Calculated properties

compound & symmetry & system & theory & remark & result & expt. \\
\hline
triclinic Ba$_{4}$Mn$_{3}$NiAs$_{4}$N$_{2}$ & P1 & - & MACE-MPA-0 (machine-learned potential) & doubtful: the cell and its end members may not have kept one structure & alloy formation enthalpy from the C2/m parent compounds Ba$_{2}$Ni$_{2}$As$_{2}$N and Ba$_{2}$Mn$_{2}$As$_{2}$N -27.00 meV/atom & - \\
(110) Heusler HfNi$_{2}$Al surface & - & 6.4 Å film & HSE12s+SOC & - & work function Φ 3.92 eV & - \\
Pb2CdSnSe4 & R-3m & neutral Cu interstitial, 32-atom cell, from the pure elements & r2SCAN meta-GGA & doubtful & E$_{form}$ 1.18 eV & - \\
orthorhombic LaTiO3 & Pnma & H substituting for O (4-fold site), 1 in 24 & r2SCAN meta-GGA & - & substitution energy E$_{sub}$ 5.65 eV & - \\
ZrVAg & P4/nmm & Mo substituting for V, 1 in 8 & HSE06 hybrid DFT & - & N(E) within ~0.4 eV of E$_{F}$ 0.635 states/eV per atom & - \\
tetragonal AgCu$_{3}$ & P4/mmm & neutral Cu monovacancy (next to 12 Cu), 32-atom cell & DFT-LDA & - & N(E) within ~0.4 eV of E$_{F}$ 0.284 states/eV per atom & - \\
(111) cubic Ba$_{2}$OsH$_{6}$ surface & Fm$\bar{3}$m & 18.4 Å film & MACE-MPA-0 (machine-learned potential) & - & surface energy 0.36 J m⁻² & - \\
triclinic SnGe$_{2}$C$_{3}$Si$_{2}$ & P1 & - & r²SCANh & - & theoretical band-gap energy 0.67 eV & - \\
monoclinic ScAlO$_{3}$ & P2$_{1}$/m & - & MACE-MPA-0 (machine-learned potential) & - & Hill shear modulus 72.16 GPa; Young's modulus (Voigt–Reuss–Hill average) 184.9 GPa; Poisson's ratio (Hill) 0.281; aggregate compressional wave velocity V$_{P}$ 8.519 km s⁻¹; aggregate shear-wave velocity V$_{S}$ 4.699 km s⁻¹; Debye temperature derived from elastic moduli 677.4 K & ScAlO3 (Pnma): transverse speed of sound 4.86 km/s (polycrystal, bulk density 4.15 g/cm3); ScAlO3 (perovskite, Pnma): shear modulus 140 GPa (isotropic aggregate), longitudinal speed of sound 10.08 km/s (isotropic aggregate value) \\
hexagonal Y$_{3}$Ag$_{3}$Si$_{2}$Ge & P$\bar{6}$2m & - & HSE06 hybrid DFT & doubtful: it includes the strain energy of another functional's geometry & ΔH$_{f}$ -0.70 eV atom⁻¹ & - \\
monoclinic Na$_{2}$CdSnO$_{4}$ & P2/m & neutral Na-on-Sn antisite, 32-atom cell & DFT-LDA & - & theoretical maximum gap around the Fermi energy 1.529 eV; theoretical electronic gap between occupied and empty levels 0.000 eV & - \\
hexagonal Co$_{2}$Al$_{5}$ & P6$_{3}$/mmc & - & OFR2 & doubtful: it includes the strain energy of another functional's geometry & ΔH$_{f}$ -0.46 eV atom⁻¹ & formation enthalpy -294 kJ/mol, or -0.435 eV/atom (ε) \\
cubic Zr$_{7}$In & Fm$\bar{3}$m & neutral Zr monovacancy (next to 12 Zr), 32-atom cell & HSE06 hybrid DFT & - & N(E) within ~0.4 eV of E$_{F}$ 1.019 states/eV per atom & - \\
(10$\bar{1}$0) hexagonal TaIrRh surface & P6$_{3}$/mmc & 7.6 Å film & DFT (PBEsol) & - & theoretical band-gap energy 0.00 eV & - \\
HfSnS$_{4}$ & - & S-site P (next to 1 Hf and 2 Sn) in a sheet, 12.5% P & HSE06 hybrid DFT & - & cell length a 6.411 Å; lattice constant b 7.540 Å; thickness between the outermost atoms 2.958 Å; average distance from the dopant site to its 3 nearest neighbors 2.619 Å; areal strain based on area per atom 3.660 % & - \\
(11$\bar{2}$0) rhombohedral Ba$_{2}$IrNiZn$_{6}$ surface & R$\bar{3}$m & 13.2 Å film & PET-OMat-S (machine-learned potential) & - & surface energy 0.76 J m⁻² & - \\